Computed values

Crystal  Symmetry  Case  Theory  Remark  Computed VBM–CBM gap [eV]  experiment
Sc2GeSb2Se7  #164  -  DFT-r2SCAN  -  0.55  -
SnCdSeTe  -  sheet, on the lattice of SnGeSeTe  DFT-PBE  -  0.00  -
Sb2Te3  #62  -  HSE06@PBE  doubtful  0.65  Sb2Te3 (rhombohedral, R-3m): band gap = 0.3 eV
Zr2CSi  #59  -  DFT-r2SCAN  -  0.00  -